hexagonal silicon carbide [P63mc, hexagonal], PKA on the Si sublattice, 4H polytype, on one of the polytype's inequivalent sites, bonded to 4 C, 192-atom cell at 0 K, kicked about 3° off [000-1], 68° from pointing at a bonded neighbour, on a line that passes 0.2 Å from the C atom 3.1 Å ahead | r2SCAN molecular dynamics (remark: not checked against measurements; the damage lies in a narrow window, as a stronger kick left none; from the kinematics of one head-on collision with a free atom) | threshold Xe ion energy for any lasting displacement damage: 70.6 eV | minimum electron kinetic energy to reach the recoil threshold for any residual lattice damage: 382 keV
baddeleyite (zirconia), Ge_Zr–La_Zr complex, charge -1 | r2SCAN meta-GGA | Bader charge of one O atom 4.3 Å from the defect center: -1.36 e | Bader charge of one Zr atom 4.6 Å from the defect center: 2.65 e
the reaction CH3C(CH2)CH3* → CH3C(CH2)CH2* + H* on Al-terminated NiAl(100) | rev-vdW-DF2 (remark: not checked against measurements) | reaction energy for separately adsorbed reactants and products: -0.38 eV
gallium arsenide, Zn_i, charge +1, 1 unpaired electron, no free-carrier scattering, 1e20 defects/cm³ | r2SCAN + T-matrix and Boltzmann transport (remark: this method missed its lab check on dopants that give free carriers; the defect's scattering is probably a little low; leaves out scattering by the defect's spin or reorientation) | phononic thermal conductivity kph at 200 K: 34.8 W m-1 K-1 | phononic thermal conductivity kph at 400 K: 19.8 W m-1 K-1 | phononic thermal conductivity kph at 600 K: 13.8 W m-1 K-1
a-In-Ga-O (cation ratio In:Ga = 1:2), In atom (bonded to 4 O and 1 H; to 5 O without the defect; 2.26 Å from the defect) at an O vacancy holding one H (charge +1; as H on metal; the missing O was bonded to 1 In and 3 Ga; nearest metals Ga at 1.9 Å, Ga at 1.9 Å, Ga at 2.2 Å, In at 2.3 Å and Ga at 3.4 Å) | HSE06 on r2SCAN geometries (remark: such values missed their lab check, which had only other elements; a learned potential made the glass) | nuclear quadrupole interaction constant C_Q(¹¹⁵In): 130 MHz
otherwise uncovered (110) surface of GaAs, reaction H* + H* → H2(g) (recombinative desorption) at two bonded surface atoms (Ga-H and P-H), 1.35 nm² cell | transition-state theory on RPBE//r2SCAN+rVV10 (remark: r2SCAN+rVV10 missed its lab check on barriers; a higher saddle may lie on the way) | log10 of k in 1/s for the activated step at a temperature of 400 °C: 1.7 | log10 of k in 1/s for the activated step at a temperature of 550 °C: 3.8 | log10 of k in 1/s for the activated step at a temperature of 700 °C: 5.3
reactant complex of the gas-phase ligand exchange Sn(N(CH3)2)4 + AlCl3 → Sn(N(CH3)2)3Cl + Al(N(CH3)2)Cl2, singlet | PBE0-D3(BJ)//ωB97X-D3(BJ) (remark: not checked against measurements) | enthalpy at 298 K with respect to the infinitely separated reactants: -187.1 kJ/mol
amorphous Ga2O3, O atom (bonded to 3 Ga; 3.60 Å from the defect) at an O vacancy holding one H (charge +1; as H on metal; the missing O was bonded to 3 Ga; nearest metals Ga at 1.9 Å, Ga at 2.1 Å, Ga at 2.1 Å, Ga at 3.0 Å and Ga at 3.2 Å) | r2SCAN meta-GGA (remark: not checked against measurements; a learned potential made the glass; without the cell's charged background, about 0.2 eV higher per unit of positive charge; with the core hole its sign may differ) | initial-state O 1s core-level binding energy shift relative to the O average in the defect-free film: -0.43 eV | O 1s binding energy shift without final-state effects, relative to the same atom in the absence of the defect: -0.02 eV
clean Ir(111) surface, C atom (in C2H5; bonded to 3 H and C; one of 2 alike) of reacted GaEt3 (split into C2H5Ga (on Ir) and 2 × C2H5 (on Ir)), coverage 0.98 per nm² | r2SCAN ΔSCF on r2SCAN+rVV10 geometries (remark: not checked against measurements; other products may be lower) | C 1s CLS (reference: C bonded to 3 H and C in gas-phase Et3Ga, work function φ of the adsorbate-free surface added): -1.10 eV | initial-state part of the C 1s shift (relative to C bonded to 3 H and C in gaseous GaEt3, after adding the adsorbate-free surface's work function): 1.11 eV | final-state (screening) part of the C 1s shift (relative to C bonded to 3 H and C in gaseous GaEt3, after adding the adsorbate-free surface's work function): -2.21 eV
Ce-doped anatase TiO2 (I41/amd) with 6.25% of the Ti sites substituted (1.8×10²¹ cm⁻³), periodic array of neutral dopants, at the undoped r2SCAN lattice, no spin-orbit coupling | LAK on r2SCAN geometries (remark: not checked against measurements) | mean energy of the Ce f level in the conduction band (above the valence band edge): 3.28 eV | bottom of the Ce f level in the conduction band (above the valence band edge): 2.90 eV | top of the Ce f level in the conduction band (above the valence band edge): 3.57 eV | filling of the Ce f level in the conduction band: 0.0 % | share on Ce of the Ce f level in the conduction band: 80 %
amorphous indium gallium zinc oxide with an atomic ratio of In:Ga:Zn = 2:3:1, O atom (bonded to 1 In, 1 Ga and 1 Zn; 3.51 Å from the defect) at an O vacancy holding one H (charge +1; as H on metal; the missing O was bonded to 1 In and 2 Ga; nearest metals Ga at 1.6 Å, In at 2.5 Å, Ga at 2.8 Å, Ga at 2.8 Å and In at 3.2 Å) | r2SCAN meta-GGA (remark: not checked against measurements; a learned potential made the glass; includes a lasting rearrangement of the glass; without the cell's charged background, about 0.2 eV higher per unit of positive charge; with the core hole its sign may differ) | initial-state O 1s core-level binding energy shift relative to the O average in the defect-free film: 0.18 eV | O 1s binding energy shift without final-state effects, relative to the same atom in the absence of the defect: 0.01 eV
reaction HfH(Cp)* → Hf(Cp)* + H* on Hf/N-terminated HfN(100) | rev-vdW-DF2 | dTS(Hf-H), breaking bond: 3.40 angstrom | magnitude of the imaginary vibrational wavenumber at the saddle point, slab kept rigid: 365 cm-1 | net adsorbate charge at the transition state from Bader analysis: -0.22 e | ΔZPE‡ (forward): -0.03 eV